First-principles data

Measurements on CdSe (F-43m) find a band gap of 1.67 eV (zincblende). According to HSE06@PBE, zinc-blende cadmium selenide has a theoretical band gap of 1.37 eV. According to rVV10, a two-dimensional structure of berndtite (tin disulfide) in P3̄m1, no. 164 (3 layers thick) has a mean distance to the nearest neighbour of 2.622 Å, a height between the outermost atoms of 14.69 Å and a mean spacing of the layers of 5.852 Å. At the AM05 level, the (10-10) surface of wurtzite BP in P63mc (11.0 Å film) shows an ionization potential of 4.82 eV. At the LDA level, Mo₃Ag₂(100) surface in C2/m, no. 12 (t_film = 6.8 Å) (remark: doubtful: it includes the strain energy of another functional's geometry) shows a surface energy of 3.04 J/m2.